First-principles data

When Fe2 Nb1 Pt3 in #123 is calculated with r2SCAN meta-GGA, the unscreened plasma energy of free electrons is 4.93 eV, the least unscreened plasma energy over polarisations is 2.35 eV, the plasmonic quality −ε1/ε2 at 633 nm is 0.20, the sunlight absorbed by an opaque piece is 35 %, the daylight through a 10 nm film is 16 % and the width of hyperbolic range is 0.00 eV.

We ran r2SCAN meta-GGA on Ir1 Mg1 Pd1 Zn1 in #216 and found that its nearest neighbours (Mg–Ir) is 2.65 Å and its nearest neighbours (Pd–Zn) is 2.65 Å.

We ran r2SCAN meta-GGA on Zr2Ti in Cmcm and found that its interband ε2 (0.5 eV) is 92, its interband ε2 (0.75 eV) is 65, its interband ε2 (1 eV) is 59, its interband ε2 (1.25 eV) is 42, its interband ε2 (1.5 eV) is 32 and its interband ε2 (2 eV) is 28.

When CaGdNi2P2 in P63/mmc is calculated with r2SCAN meta-GGA, the plasma frequency is 3.82 eV, the rms Fermi velocity is 5.36 ×10⁵ m/s, the resistivity times mean free path is 20.0 ×10⁻¹⁶ Ω m², the lowest plasma frequency is 0.89 eV, the highest plasma frequency is 4.64 eV and the resistivity times mean free path along best axis is 13.8 ×10⁻¹⁶ Ω m².

When Li3Ga2 in R-3m is calculated with r2SCAN meta-GGA, the interband ε2 (3 eV) is 20 and the interband ε2 (5 eV) is 4.6.

We ran r2SCAN+U shifted to the HSE06 gap on O9 P3 Ti1 in #9 and found that its onset of direct absorption at 1 per μm is 3.27 eV, its calculated onset above band gap is 0.22 eV, its onset of direct absorption at 10 per μm is 6.45 eV, its direct absorption at 589 nm is 0.00 per μm and its efficiency of an ideal solar cell 0.5 μm thick by direct absorption is 0.9 %.

We ran r2SCAN meta-GGA on La5FeAu2 in Pbam and found that its mean Bader basin volume (La) is 26.4 Å³, its mean Bader basin volume (Fe) is 26.4 Å³ and its mean Bader basin volume (Au) is 35.2 Å³.

We ran r2SCAN meta-GGA on Rh1 V1 Zr2 in #123 and found that its net moment is 0.0 μB/atom.